Q: What does PET-OMat-S (machine-learned potential) give for monoclinic Na2CaSnSTe3 (Cm)?
A: The arithmetic mean of the Voigt and Reuss shear moduli is 5.35 GPa, the Hill-averaged Young's modulus is 14.77 GPa, the Poisson's ratio (Voigt–Reuss–Hill average) is 0.380, the polycrystalline longitudinal sound velocity is 2.869 km/s, the speed of sound (shear waves, polycrystal) is 1.261 km/s and the Debye temperature ΘD from the average sound velocity is 125.8 K.

Task: estimate the PET-MAD-S 1.6 (machine-learned potential) result for hexagonal Zr2W3N5 (P-6m2).
Answer: arithmetic mean of the Voigt and Reuss shear moduli 150.7 GPa, Hill-averaged Young's modulus 378.1 GPa, C11 467.3 GPa, C12 178.3 GPa, C13 122.1 GPa and C33 532.0 GPa

Task: estimate the PET-OMAD-S (machine-learned potential) result for Pd (Fm-3m).
Answer: arithmetic mean of the Voigt and Reuss shear moduli 32.33 GPa, Hill-averaged Young's modulus 92.18 GPa, C11 219.8 GPa, C12 198.9 GPa, C44 65.59 GPa and Poisson's ratio (Voigt–Reuss–Hill average) 0.425
In the lab, it shows a shear modulus of 43 GPa (polycrystal, coarse-grained, fully dense), a Young's modulus of 117 GPa (99.5% purity), a C11 of 222.13 GPa (single crystal, 293 K, ultrasonic), a C12 of 176.04 GPa (fcc, single crystal, 300 K, adiabatic), a C44 of 71.37 GPa (single crystal, 293 K, ultrasonic) and a Poisson's ratio of 0.375.

Task: estimate the GAM result for Ta2NbAsP2 (Cc).
Answer: arithmetic mean of the Voigt and Reuss shear moduli 120.2 GPa, Hill-averaged Young's modulus 300.5 GPa, maximum zone-centre phonon frequency ω_max of the modelled cell 427.7 1/cm, ΔE_mix vs. Fdd2 Nb3AsP2 and Fdd2 Ta3AsP2 -0.297 meV/atom, Poisson's ratio (Voigt–Reuss–Hill average) 0.249 and polycrystalline longitudinal sound velocity 5.828 km/s

Task: estimate the DFT-PBEsol result for Ag2TiCl6 (R-3).
Answer: arithmetic mean of the Voigt and Reuss shear moduli 6.98 GPa, Hill-averaged Young's modulus 18.52 GPa, C11 24.28 GPa, C12 13.86 GPa and C13 11.75 GPa

Task: estimate the PET-OMat-S (machine-learned potential) result for tetragonal IrGe2 (I4/mcm).
Answer: arithmetic mean of the Voigt and Reuss shear moduli 51.70 GPa, Hill-averaged Young's modulus 139.0 GPa, energy difference ΔE with respect to the Fm-3m phase 70.67 meV/atom, Poisson's ratio (Voigt–Reuss–Hill average) 0.344, polycrystalline longitudinal sound velocity 4.366 km/s and speed of sound (shear waves, polycrystal) 2.128 km/s

Q: What does PET-OMAD-S (machine-learned potential) give for TiSiC2 (Cm)?
A: The arithmetic mean of the Voigt and Reuss shear moduli is 69.37 GPa, the Hill-averaged Young's modulus is 184.8 GPa, the Poisson's ratio (Voigt–Reuss–Hill average) is 0.332, the polycrystalline longitudinal sound velocity is 8.800 km/s, the speed of sound (shear waves, polycrystal) is 4.412 km/s and the Debye temperature ΘD from the average sound velocity is 650.0 K.

Task: estimate the MACE-MPA-0 (machine-learned potential) result for orthorhombic LuWO4 (Cmmm).
Answer: arithmetic mean of the Voigt and Reuss shear moduli 76.77 GPa, Hill-averaged Young's modulus 202.0 GPa, Poisson's ratio (Voigt–Reuss–Hill average) 0.316, polycrystalline longitudinal sound velocity 5.638 km/s, speed of sound (shear waves, polycrystal) 2.927 km/s and Debye temperature ΘD from the average sound velocity 414.1 K

Task: estimate the MACE-MPA-0 (machine-learned potential) result for orthorhombic SrTi2N3 (Immm).
Answer: arithmetic mean of the Voigt and Reuss shear moduli 76.03 GPa, Hill-averaged Young's modulus 191.9 GPa, Poisson's ratio (Voigt–Reuss–Hill average) 0.262, polycrystalline longitudinal sound velocity 6.968 km/s, speed of sound (shear waves, polycrystal) 3.957 km/s and Debye temperature ΘD from the average sound velocity 559.3 K

Q: What does PET-OMat-S+D3(BJ) (machine-learned potential) give for CsNaHgSe2 (I-4m2)?
A: The arithmetic mean of the Voigt and Reuss shear moduli is 12.38 GPa, the Hill-averaged Young's modulus is 31.19 GPa, the C11 is 46.25 GPa, the C12 is 12.08 GPa, the C13 is 12.91 GPa and the C33 is 29.90 GPa.

Task: estimate the MACE-MPA-0 (machine-learned potential) result for orthorhombic Mg2ZrO4 (Imma).
Answer: arithmetic mean of the Voigt and Reuss shear moduli 69.03 GPa, Hill-averaged Young's modulus 177.8 GPa, Poisson's ratio (Voigt–Reuss–Hill average) 0.288, polycrystalline longitudinal sound velocity 7.654 km/s, speed of sound (shear waves, polycrystal) 4.178 km/s and Debye temperature ΘD from the average sound velocity 602.1 K

Task: estimate the MACE-MPA-0 (machine-learned potential) result for tetragonal Cs3RbMg4Bi4 (I4mm).
Answer: arithmetic mean of the Voigt and Reuss shear moduli 10.16 GPa, Hill-averaged Young's modulus 25.38 GPa, maximum zone-centre phonon frequency ω_max of the modelled cell 225.7 1/cm, ΔE_mix vs. P4/nmm CsMgBi and P4/nmm RbMgBi 1.020 meV/atom, Poisson's ratio (Voigt–Reuss–Hill average) 0.249 and polycrystalline longitudinal sound velocity 2.462 km/s